First-principles data

Cu(100) under 3% of biaxial compression; r2SCAN+rVV10; d-band centre of top-layer Cu relative to the Fermi level -2.59 eV